DFT results

Task: estimate the r²SCAN result for an O atom (neighbours Ga at 1.86 Å (which has 4 O), Ga at 1.86 Å (3 O), In at 2.11 Å (5 O); 2.97 Å from the defect) at interstitial H (charge -1; as H on metal; nearest metals Ga at 1.5 Å and In at 3.3 Å) in amorphous InGaZnO4 of low density (4.75 g/cm³) (remark: not checked against measurements; a learned potential made the glass; usually not the lowest form at this charge; without the cell's charged background, about 0.2 eV higher per unit of positive charge; with the core hole its sign may differ).
Answer: O 1s binding energy shift in the initial-state approximation, relative to the O mean in the pristine film -0.12 eV and ΔE_B(O 1s, initial state) with respect to the same site in the defect-free cell -0.54 eV